Simulation summary

* orthorhombic Ta4BTe4 (#55): r2SCAN+rVV10 mean net atomic charge of Ta from Bader analysis 1.01 e, mean net atomic charge of B from Bader analysis -1.32 e, mean net atomic charge of Te from Bader analysis -0.68 e
* monoclinic Sr2AuSi (#11): r²SCAN absorption cross section per unit volume of a small sphere in water from 400 to 700 nm 24 μm²/μm³, absorption cross section per unit volume of a small sphere in water from 700 to 1350 nm 5.5 μm²/μm³